Computed values

SrSi2O5 in Cmce by r²SCAN -> distance to the next valence band 0.00 eV
BaSnNb2O8 in C2/m by r²SCAN -> distance to the next valence band 0.07 eV
KBaLaF6 in P-6 by r²SCAN -> distance to the next valence band 0.00 eV
CsBa2Nb3O10 in P4/mmm by r²SCAN -> distance to the next valence band 0.00 eV
bismuth titanate (Bi4Ti3O12) in Cc by r²SCAN -> distance to the next valence band 0.00 eV
C6H8N2OS in P21/c by r2SCAN+rVV10 -> distance to the next valence band 0.00 eV
RbSbCl2F2 in P2/c by r2SCAN+rVV10 -> distance to the next valence band 0.10 eV
Rb4GeO4 in P21/c by r²SCAN -> distance to the next valence band 0.00 eV
SrTb2Se4 in Pnma by r2SCAN+rVV10 -> distance to the next valence band 0.06 eV
Cs4OBr2 in I4/mmm by r2SCAN+rVV10 -> distance to the next valence band 0.00 eV
RbTlCu2Cl4 in I222 by r2SCAN+rVV10 -> distance to the next valence band 0.43 eV
PS2 in P21 by r2SCAN+rVV10 -> distance to the next valence band 0.04 eV
Ba2GaNbO6 in R-3m by r²SCAN -> distance to the next valence band 0.07 eV
Ba3Pb2(BO3)3Br in C2221 by r²SCAN -> distance to the next valence band 0.26 eV
Sr3SeF3 in R-3 by r²SCAN -> distance to the next valence band 2.85 eV
HgSnGeO5 in C2/c by r²SCAN -> distance to the next valence band 0.01 eV
SrLaAgS3 in Cmcm by r2SCAN+rVV10 -> distance to the next valence band 0.00 eV
C4H12AuN in P4/nmm by r2SCAN+rVV10 -> distance to the next valence band 0.00 eV
Na3In3GeO8 in R-3m by r²SCAN -> distance to the next valence band 0.01 eV
CsGaSe2-mC64 in C2/c by r2SCAN+rVV10 -> distance to the next valence band 0.00 eV
Na2Mg3(SO4)3(OH)2·4H2O in Cmc21 by r²SCAN -> distance to the next valence band 0.00 eV
Ca3Al2Ge3O12 garnet by r²SCAN -> distance to the next valence band 0.00 eV
AgHg2PaBr6 in P-3m1 by r2SCAN+rVV10 -> distance to the next valence band 0.00 eV
C5H8O3 in C2/c by r2SCAN+rVV10 -> distance to the next valence band 0.00 eV